DFT results

## CsCaSbCl6 [P312]
PBEsol results
computed direct band gap: 3.514 eV

## CuAuCs₂Te₂ [C2/m, no. 12]
r²SCAN results
mean atomic volume: 44 Å³/atom

## CH6F6N3As [R-3m]
r2SCAN+D3(BJ) results
computed direct band gap: 4.137 eV

## NaKRbAs [P6₃mc, no. 186]
rSCAN results
mean atomic volume: 34 Å³/atom

## BaGe₃O₄ [P6̄2c, no. 190], +2.4% biaxial strain in the (10-10) plane
PET-OMat-S (machine-learned potential) results
elastic strain energy: 5.467 meV/atom
average in-plane normal stress (+ tensile, − compressive): 1.914 GPa

## Co2BiSbO6 [R-3]
r²SCAN results
net spin moment: 0.6 μB/atom

## In₂PAs [P4̄m2, no. 115]
r²SCAN results
mean atomic volume: 27 Å³/atom

## Zn₆NiMn [I4/mmm, no. 139]
PET-OMat-S (machine-learned potential) results
remark: doubtful
G_Hill: 42.28 GPa
polycrystalline Young's modulus (Hill): 110.3 GPa
ν_VRH: 0.305
longitudinal acoustic velocity (polycrystalline average): 4.342 km/s
transverse sound velocity v_t of the polycrystalline aggregate: 2.300 km/s
Debye temperature from elastic constants: 324.3 K

## Al₅Cu₂NiCoRu [Amm2, no. 38]
r²SCAN results
net spin moment: 0.1 μB/atom

## Al₃SbO₇ [R3m, no. 160]
PBEsol+D3(BJ) results
reciprocal of the direction-averaged inverse hole effective mass: 2.304 m_0

## post-perovskite PtCaO₃, +1.5% shear strain between [100] and [010]
r²SCAN results
computed VBM–CBM gap: 1.6 eV

## InFe₇N₂ [Fm3̄m, no. 225], +0.75% biaxial strain in the (001) plane
HSE06 results
remark: doubtful
elastic strain energy: 0.786 meV/atom
average in-plane normal stress (+ tensile, − compressive): 1.478 GPa